At the TASK level, interstitial H near the interface of nitrided SiO2 on the polar faces of 4H-SiC (1.0 Å into the 4H-SiC from interface 1, the Si face, (0001), of 4H-SiC against nitrided SiO2, bonded to 1 C + 1 Si at charge +1, bonded to 2 Si at charge -1) (remark: one site in one model; its depth differs with its charge; the same calculation in HSE06 missed its lab check) shows a (+1/-1) charge transition level above the VBM of 4H-SiC of 1.66 eV.